Within HSE, the (100) surface of ThCuPO [P4/nmm] (3.9 Å film) is found to have an ionization energy of 4.1 eV. Within HISS, Bi3 Sb1 Te6 (010) [P21/m] (film thickness 4.3 Å) is found to have an ionization energy of 5.5 eV. Within DFT-LDA, Hg1 S1 Se3 Zn3 (010) [Cm] (film thickness 8.0 Å) is found to have an ionization energy of 5.9 eV. Ba2 Li2 P1 Sb1 (11-20) [P-6m2] (film thickness 4.7 Å) was studied in GGA-PBEsol, where its ionization energy equals 2.6 eV. Within GGA-PBEsol, Cs2 Se4 Sn2 Sr1 (010) [C2/m] (film thickness 6.3 Å) (remark: doubtful: the cells may differ in a second way, such as a distortion that only some of them made, so their differences needn't come from the stated change) is found to have an ionization energy of 4.3 eV. Within DFT-LDA, Ba2 Cd1 Sb2 (100) [Cmc21] (film thickness 4.9 Å) is found to have an ionization energy of 2.9 eV. A sheet of 2H-CdI2 [P-3m1] (1 layer) was studied in PBE0@PBE, where its ionization energy equals 7.3 eV. Within GGA-PBEsol, the (0001) surface of trigonal Na3InCl6 [P-31c] (12.4 Å film) is found to have an ionization energy of 8.3 eV. Within DFT-LDA, Ga2 Hg1 Se2 (010) [C2/m] (film thickness 9.3 Å) is found to have an ionization energy of 5.2 eV. Within GGA-PBEsol, Ag2 Ge1 S2 Se1 (110) [Cmc21] (film thickness 6.0 Å) is found to have an ionization energy of 5.7 eV. The (100) surface of MgGa2GeN4 [I-42m] (4.6 Å film) was studied in HSE12, where its ionization energy equals 6.4 eV. The (010) surface of Ta2SnO6 [C2/m] (7.7 Å film) was studied in r²SCAN, where its ionization energy equals 5.8 eV. O2 Sn1 Zn1 (010) [Pm] (film thickness 5.1 Å) was studied in r²SCAN, where its ionization energy equals 5.2 eV. Sulfur-site selenium (Se_{S}) in a sheet of In2 S1 Te1 (site fraction 1/9) was studied in N12 (remark: doubtful), where its ionization energy equals 5.5 eV. Within PBEsol+D3(BJ), C1 Mg2 (110) [Fm-3m] (film thickness 7.7 Å) is found to have an ionization energy of 3.9 eV. Within GGA-PBEsol, a neutral selenium-site vacancy (V_{Se}) (site 1 of 5) in a sheet of S5 Se5 Sn4 Ti1 (supercell of 30 atoms) (remark: doubtful: it relaxed to a cell whose proportions differ from the given one's by over 8%) is found to have an ionization energy of 5.5 eV. Al1 As1 S1 Zn1 (11-20) [R3m] (film thickness 3.9 Å) was studied in GGA-PBEsol, where its ionization energy equals 5.9 eV. Within r2SCAN+SOC, Cu2 Ge1 S3 (010) [Imm2] (film thickness 22.1 Å) is found to have an ionization energy of 4.8 eV. The (100) surface of Pb3SnSe4 [I4/mmm] (6.1 Å film) was studied in DFT-LDA, where its ionization energy equals 4.6 eV. The (010) surface of Al5P2As2Sb [Cm] (4.0 Å film) was studied in HSE, where its ionization energy equals 6.1 eV. Cd3 Mg1 S3 Se1 (010) [Cm] (film thickness 6.2 Å) was studied in HSE, where its ionization energy equals 6.5 eV. A two-dimensional crystal of Ge2 S2 Se8 Sn3 [Cm] (1-layer) was studied in DFT-LDA (remark: doubtful), where its ionization energy equals 6.0 eV. Within r²SCAN, Al2 Ga3 P5 (100) [C2] (film thickness 12.9 Å) is found to have an ionization energy of 5.1 eV. Within r²SCAN, Ag1 Ni1 O2 (100) [C2/m] (film thickness 5.2 Å) is found to have an ionization energy of 5.3 eV.